Computed values

According to PET-OMAD-S (machine-learned potential), HfW₂Mo₃N₆ in P3̄m1 ((112̄0) plane strained biaxially by +1.5%) has a total energy per atom referenced to zero strain of 9.418 meV/atom and an average in-plane normal stress (+ tensile, − compressive) of 9.650 GPa.

At the PW91 level, InAl₂N₂As in P3m1 shows a formation energy from the elements of -0.45 eV atom⁻¹.

At the LDA level, LaYO₃ in P3m1 (+1.5% strain applied along the [0001] axis) shows a computed energy band gap of 3.97 eV.

According to PET-MAD-S 1.6 (machine-learned potential), BaPtPb in P6̄m2 has a minimum optical phonon frequency ω_min at the Γ point (imaginary modes negative) of 37.79 cm⁻¹.